Computed values

Task: estimate the PBEsol result for CdZn₂S₂Te (P3m1, trigonal).
Answer: volume 23.9 A^3/atom

Task: estimate the rVV10 result for Na₂PbSe₂O₈ (R3̄m, rhombohedral) (remark: doubtful).
Answer: effective mass of electrons 0.59 m0